Computed values

Copper substituting for titanium (Cu_{Ti}) in geikielite (magnesium titanium trioxide) (12.5% Cu) was studied in AK13, where its net μ_spin per cell equals 1 Bohr magnetons and its maximum site-projected spin moment equals 0.449 Bohr magnetons.
Within DFT-r2SCAN, tungsten substituting for tantalum (W_{Ta}) in trirutile Ta2VO6 (1 in 8) (remark: not the ground state) is found to have a net μ_spin per cell of 11 Bohr magnetons and a maximum site-projected spin moment of 2.193 Bohr magnetons.
the (010) Hf2CoSn surface (#11) (5.4 Å film) was studied in DFT-PBEsol, where its D(E) averaged from about 0.2 eV below to about 0.2 eV above EF equals 0.808 states/eV per atom.
the (100) SnSi2Ge3 surface (#12) (17.2 Å film, hydrogen-capped) was studied in DFT (LDA), where its ionisation energy equals 4.44 eV.
Within DFT-PBEsol, the (100) YScSb surface (#129) (4.3 Å film) is found to have a work function of 3.34 eV.
Within r²SCAN+SOC, the (101) Ti3Mo2Zn surface (#123) (12.0 Å film) (remark: doubtful: it includes the strain energy of another functional's geometry) is found to have an E_surf of 2.36 J m-2.
Within HSE12, Sr3AlO (#221) is found to have a calculated band gap of 0.00 eV.
Na2Ga2O2SSe (Pm) was studied in M11, where its calculated width of the largest electronic gap close to EF equals 7.877 eV and its calculated HOMO-LUMO energy gap ΔEHL equals 7.877 eV.
Within DFT-r2SCAN, a neutral missing chlorine atom (v_{Cl}) in Rb2PdF3Cl (#38) (28-atom cell) is found to have an average outward relaxation of the first-neighbor shell around the defect of 0.026 angstrom and a maximum host-atom displacement of 0.205 angstrom.
Mercury substituting for indium (Hg_{In}) in Au2CuIn (#119) (1 in 9) was studied in r²SCAN+SOC (remark: doubtful: it includes the strain energy of another functional's geometry), where its energy of substitution equals 0.64 eV.
Molybdenum substituting for aluminum (Mo_{Al}) in B2 ruthenium monoaluminide (#221) (1 in 16) was studied in DFT (LDA) (remark: doubtful: it includes the strain energy of another functional's geometry), where its energy of substitution equals 0.64 eV.
Gadolinium substituting for molybdenum (Gd_{Mo}) in MoP2 (molybdenum diphosphide) (#36) (1 in 12) was studied in HSE12s, where its D(E) averaged from about 0.4 eV below to about 0.4 eV above EF equals 0.162 states/eV per atom, its electron spin polarization in an energy window around EF equals -6.25 %, its net μ_spin per cell equals 7.6 Bohr magnetons and its maximum site-projected spin moment equals 7.084 Bohr magnetons.
the (100) Sc3NiC4 surface (#71) (8.5 Å film) was studied in r²SCAN+rVV10, where its D(E) averaged from about 0.2 eV below to about 0.2 eV above EF equals 0.413 states/eV per atom.
The (001) surface of CaSnF6 (Fm-3m) (12.7 Å film) was studied in PET-OMat-S (machine-learned potential), where its E_surf equals 0.31 J m-2.
the (110) TiTa2NbC4 surface (#123) (4.4 Å film) was studied in DFT-HSE06, where its calculated band gap equals 0.00 eV.
Within DFT-r2SCAN, zirconium substituting for calcium (Zr_{Ca}) (6-fold site) in Ca3Zn (#63) (1 in 18) is found to have a D(E) averaged from about 0.4 eV below to about 0.4 eV above EF of 0.982 states/eV per atom.
Sulfur substituting for phosphorus (S_{P}) (site 6 of 6) in In4Ga3P6As (#44) (1 in 12) was studied in DFT-PBEsol, where its energy of substitution equals 0.22 eV.
Within HISS, the (100) surface of Li2CdSiS4 (I-4) (5.6 Å film) (remark: doubtful: it includes the strain energy of another functional's geometry) is found to have an E_surf of 0.51 J m-2.
Within r²SCAN+rVV10, chlorine substituting for fluorine (Cl_{F}) in a sheet of AcFBrI (1 in 9) is found to have a calculated width of the largest electronic gap close to EF of 4.254 eV and a calculated HOMO-LUMO energy gap ΔEHL of 4.254 eV.
Within DFT-r2SCAN, a neutral hafnium antisite on the magnesium site (Hf_{Mg}) in MgHfPtZn (#216) (32-atom cell) is found to have a D(E) averaged from about 0.4 eV below to about 0.4 eV above EF of 0.339 states/eV per atom.
Y3RuAl3Sn2 (#157) was studied in DFT-HSE06, where its D(E) averaged from about 0.4 eV below to about 0.4 eV above EF equals 0.220 states/eV per atom.
Within SCAN+rVV10, the (100) Fr4RbBr5 surface (#71) (5.1 Å film) is found to have an electron affinity χ of 1.26 eV.
the (100) Zr2ZnAl surface (#139) (8.6 Å film) was studied in r²SCAN+SOC, where its D(E) averaged from about 0.2 eV below to about 0.2 eV above EF equals 0.908 states/eV per atom.
MnFe2Co3 (P4/mmm) was studied in MEAM (force field), where its GH equals 66.75 GPa, its Young's modulus (Voigt–Reuss–Hill average) equals 180.2 GPa, its C11 equals 225.8 GPa, its C12 equals 192.1 GPa, its C13 equals 181.0 GPa and its C33 equals 244.0 GPa.